Computed values

PBEsol+SOC predicts that YMn3Al4O12 (space group Im-3, No. 204) (remark: not the ground state) has a largest local magnetic moment (spin contribution) of 3.645 Bohr magnetons and a maximum on-site orbital magnetic moment (absolute value) of 0.023 Bohr magnetons.
HSE12s predicts that KCdBiCl6 (space group P312, No. 149) has a calculated energy band gap of 4.96 eV.